Computed values

Within HSE, ordered Rb2K0.5Na0.5Sb (space group P-6m2) is found to have a calculated largest gap near EF of 0.701 eV and a calculated highest occupied to lowest unoccupied eigenvalue gap of 0.701 eV.
AsGa4In2P5 (space group P3m1) was studied in HSE, where its calculated largest gap near EF equals 1.590 eV and its calculated highest occupied to lowest unoccupied eigenvalue gap equals 1.590 eV.